Computed values

Within WC, neutral Pt_{Mg} (4-fold site) in Mg₆PtRh [C2/m] (32-atom cell, from the pure elements) (remark: doubtful: it includes the strain energy of another functional's geometry) is found to have a formation energy of -0.5 eV.
Within PET-OMAD-S (machine-learned potential), a neutral Rh-on-Cu antisite in ScRhCu2 [P4/mmm] (32-atom cell, from the pure elements) is found to have a formation energy of -0.8 eV.
Neutral V_{H} (6-fold site) in a sheet of ClH₂La (72-atom cell, from the pure elements) was studied in r2SCAN+D3(BJ), where its formation energy equals 1.2 eV.
Neutral S_{Se} (next to 4 Hg) in Hg₃S₄Se₂Zn₃ [Pmm2] (24-atom cell, from the pure elements) was studied in PET-OMAD-S (machine-learned potential), where its formation energy equals 0.0 eV.
Neutral V_{Cl} in a sheet of ClHLu (24-atom cell, from the pure elements) was studied in optB88-vdW (remark: doubtful: it includes the strain energy of another functional's geometry), where its formation energy equals 4.4 eV.
A neutral Sr vacancy in SrMg2Sn4 [P-1] (28-atom cell, from the pure elements) was studied in AM05 (remark: doubtful: it includes the strain energy of another functional's geometry), where its formation energy equals 2.3 eV.
A neutral Ta-on-Al antisite (next to 8 Al, 3 Mo and 1 Ta) in TaNbMoAl9 [Cm] (36-atom cell, from the pure elements) was studied in PET-OMat-S (machine-learned potential), where its formation energy equals 1.3 eV.
Within MACE-MPA-0 (machine-learned potential), a neutral Zr vacancy in ZrNbB2 [Amm2] (28-atom cell, from the pure elements) is found to have a formation energy of 4.2 eV.
Within r²SCAN, neutral V_{Si} (next to 3 Mo, 5 Si, 1 Ta and 1 W) in MoSi₁₀Ta₂W₂ [Fmm2] (45-atom cell, from the pure elements) is found to have a formation energy of 2.7 eV.
A neutral Xe interstitial in LiRuF6 [P312] (24-atom cell, from the pure elements) was studied in PBEsol, where its formation energy equals 4.2 eV.
Neutral V_{Zr} in PtS₃TeZr [P3m1] (24-atom cell, from the pure elements) was studied in optB86b-vdW (remark: doubtful: it includes the strain energy of another functional's geometry), where its formation energy equals 7.7 eV.
Within MACE-MPA-0 (machine-learned potential), neutral Zn_{Mg} in HfMgO₄Zn [Imma] (28-atom cell, from the pure elements) is found to have a formation energy of 2.8 eV.
Neutral V_{O} (site 2 of 3) in Li₂MnO₆Te [C2] (30-atom cell, from the pure elements) was studied in r²SCAN, where its formation energy equals 2.7 eV.
Within r²SCAN, neutral V_{Sr} in AlSr [Cmcm] (32-atom cell, Al-rich) is found to have a formation energy of 0.6 eV.
A neutral Al-on-Mg antisite in MgNi2Al [Fm-3m] (32-atom cell, from the pure elements) was studied in PET-OMat-S (machine-learned potential), where its formation energy equals -1.0 eV.
A neutral Pt vacancy (site 2 of 2) in YRh2Pt [C2/m] (36-atom cell, from the pure elements) was studied in HSE06 (remark: doubtful: it includes the strain energy of another functional's geometry), where its formation energy equals 2.2 eV.
Within MACE-MPA-0 (machine-learned potential), neutral V_{B} in B₂Ba₃Rh₇ [C2/m] (36-atom cell, from the pure elements) is found to have a formation energy of 2.6 eV.
Neutral Co_{Fe} in CoFeSb₄ [P2/m] (24-atom cell, from the pure elements) was studied in r²SCAN (remark: doubtful: it includes the strain energy of another functional's geometry), where its formation energy equals -0.6 eV.
A neutral Zn-on-Cd antisite (site 1 of 2) in Cd4ZnTe5 [I-4m2] (30-atom cell, from the pure elements) was studied in r²SCAN, where its formation energy equals 0.0 eV.
A neutral Ni vacancy (site 1 of 2) in FeRhNi6 [P-6m2] (24-atom cell, from the pure elements) was studied in PBEsol, where its formation energy equals 1.6 eV.
Within r2SCAN+SOC, a neutral Ga vacancy (11-fold site) in Pt6Ga8Si [R-3] (30-atom cell, from the pure elements) (remark: doubtful: it includes the strain energy of another functional's geometry) is found to have a formation energy of 0.8 eV.
Within PBEsol, neutral Sc_{Al} in AlMg₃Sc₄ [P4/mmm] (32-atom cell, from the pure elements) is found to have a formation energy of 1.4 eV.
Within HSE06, a neutral As vacancy (next to 1 Ga and 3 In) in In6GaP4As3 [Cm] (42-atom cell, from the pure elements) (remark: doubtful: it includes the strain energy of another functional's geometry) is found to have a formation energy of 2.9 eV.
Within rev-vdW-DF2, neutral Arᵢ in 2H-S₂W [P6₃/mmc] (24-atom cell, W-rich) is found to have a formation energy of 3.4 eV.
Neutral V_{Hg} (site 1 of 4) in Hg₂STe₂Zn [Cm] (36-atom cell, from the pure elements) was studied in LDA (remark: doubtful: it includes the strain energy of another functional's geometry), where its formation energy equals 1.0 eV.
Within r2SCAN+D3(BJ), neutral V_{W} in AlNb₆W [Pm-3] (32-atom cell, from the pure elements) is found to have a formation energy of 3.2 eV.
Within PBEsol, a neutral Zr vacancy (14-fold site) in Zr6PdBi2 [P31m] (27-atom cell, from the pure elements) is found to have a formation energy of 2.5 eV.
A neutral Nb vacancy (site 6 of 8) in Nb4AsP3 [Pm] (32-atom cell, from the pure elements) was studied in LDA (remark: doubtful: it includes the strain energy of another functional's geometry), where its formation energy equals 4.6 eV.
Within r2SCAN+rVV10, neutral Moᵢ in Mo₃S₆Te₂W [P-6m2] (36-atom cell, from the pure elements) (remark: doubtful: the cells may differ in a second way, such as a distortion that only some of them made, so their differences needn't come from the stated change) is found to have a formation energy of 2.7 eV.
A neutral H interstitial in ZrRhAs [P31m] (27-atom cell, from the pure elements) was studied in PBEsol, where its formation energy equals 0.4 eV.
Neutral V_{Si} (4-fold site) in GePt₂Si₂ [P-1] (30-atom cell, from the pure elements) was studied in r²SCAN, where its formation energy equals 1.9 eV.
A neutral P-on-Al antisite (next to 2 P and 2 Sb) in In2AlPSb2 [Cm] (36-atom cell, from the pure elements) was studied in r²SCAN, where its formation energy equals 2.1 eV.